DFT results

Within ωB97M-V/SMD//B3LYP-D4, the splitting of the Si–N linkage of Si(NHSiH$_{3}$)(OSiH$_{3}$)(OH)-NHSiH$_{3}$ (a molecular model of silicon oxynitride) by a molecule of HF in aqueous media (associative alternative to the lowest reaction path identified, at 1 M etchant with 3 more explicit waters) (remark: this method missed its lab check; ωB97M-V's Si-N barriers are far below those from measured etch rates) is found to have a free energy of activation ΔG$_{act}$ (25 °C, max. rise from reactants or any prior minimum) of 52.9 kJ mol⁻¹.